Computed values

GeS, sheet by revPBE => electron affinity 3.16 eV
Bi₂InSbTe₆, ultrathin sheet by HSE06@PBE (remark: doubtful) => electron affinity 4.65 eV
BiSbTe₃, ultrathin sheet by PBE+D3(BJ) => electron affinity 4.23 eV
AgBr, ultrathin sheet by DFT (PBE) => electron affinity 4.46 eV
ZrSn₃S₈, ultrathin sheet, under an in-plane biaxial strain of +1.2% by HSE06 hybrid DFT => electron affinity 5.69 eV
ordered Sn₀.₇₅Ge₀.₂₅Se, ultrathin sheet by PBE+SOC (remark: doubtful) => electron affinity 3.35 eV
WSTe, ultrathin sheet by DFT (PBE) (remark: doubtful) => electron affinity 3.09 eV
AgP₂BiSe₆, ultrathin sheet, under an in-plane biaxial strain of -3% by DFT (PBE) (remark: doubtful) => electron affinity 4.05 eV
BaSn₃O₄, ultrathin sheet, at the lattice parameters of PbSn₃O₄ by BLYP+SOC (remark: doubtful) => electron affinity 3.55 eV
ordered MoS₀.₅Se₁.₅, ultrathin sheet, uniaxial strain εxx = -1.5%, x ∥ shortest lattice vector by LAK (remark: doubtful) => electron affinity 3.61 eV
CrPCl, ultrathin sheet, uniaxial strain of +1% in the sheet plane, transverse to the shortest primitive vector by WC (remark: doubtful) => electron affinity 5.40 eV
WSSe, sheet by SCAN (remark: doubtful) => electron affinity 3.74 eV
CrCl₃, ultrathin sheet, at the lattice parameters of CrBr₃ by RPBE => electron affinity 5.53 eV
ordered In₀.₇₅Ga₀.₂₅Se, ultrathin sheet, in-plane uniaxial ε = +4.8%, ⊥ shortest lattice translation, other dimensions kept constant by HSE06@PBE => electron affinity 4.62 eV
GaS, ultrathin sheet, in-plane uniaxial ε = +1.6%, ⊥ shortest lattice translation, other dimensions kept constant by DFT (PBE) => electron affinity 3.97 eV
SnSSe, ultrathin sheet, uniaxial strain εxx = +2.4%, x ∥ shortest lattice vector by DFT (PBEsol) (remark: doubtful) => electron affinity 5.57 eV